LDA gives the HfLa7(1 0 0) surface (Fm-3m, No. 225) a surface energy σ of 0.90 J m⁻².
r²SCAN+rVV10 gives the RbHTe2O6F2(0 1 -1) surface (P1, No. 1) (remark: may be polar) a surface energy σ of 0.38 J m⁻².
r²SCAN+rVV10 gives the (001) surface of Ba3YBi3 (Cmce) a surface energy σ of 0.40 J m⁻².
r²SCAN gives the TcSc22CaSe24S24(0 1 1) surface (P1, No. 1) a surface energy σ of 0.22 J m⁻².
r²SCAN gives the AlNi4Gd(1 1 0) surface (Cmmm, No. 65) a surface energy σ of 1.86 J m⁻².
r²SCAN predicts that the chalcopyrite copper indium sulfide(1 1 0) surface (I-42d, No. 122) has a surface energy σ of 0.52 J m⁻².
r²SCAN predicts that the Sn8TlLi6Br24(1 0 1) surface (P-1, No. 2) (remark: perhaps lowered by a distortion) has a surface energy σ of 0.09 J m⁻².
r²SCAN predicts that the CoFeSi2(2 0 -1) surface (P21, No. 4) has a surface energy σ of 2.20 J m⁻².
r²SCAN gives the Al2Ac(10-12) surface (P6/mmm, No. 191) a surface energy σ of 1.15 J m⁻².
r²SCAN+rVV10 gives the (401) surface of In4Se5S (C2/m) a surface energy σ of 0.36 J m⁻².
r²SCAN+rVV10 predicts that the Th6SrNa6F30(13-41) surface (R-3, No. 148) (remark: perhaps lowered by a distortion) has a surface energy σ of 0.82 J m⁻².
r²SCAN+rVV10 gives the (110) surface of Rb5CoSe4 (Cmc21) a surface energy σ of 0.22 J m⁻².
r²SCAN predicts that the Nb7PdKO19(1 1 0) surface (Pc, No. 7) (remark: may be polar) has a surface energy σ of 0.83 J m⁻².
r²SCAN gives the (001) surface of FeNi15Cu4 (P21/m) a surface energy σ of 1.89 J m⁻².
r²SCAN gives the InAu4Pd5(1 5 1) surface (Cmmm, No. 65) a surface energy σ of 1.18 J m⁻².
GGA-PBEsol gives the (011) surface of Y5NiBi2 (Pnma) (no spin) a surface energy σ of 0.93 J m⁻².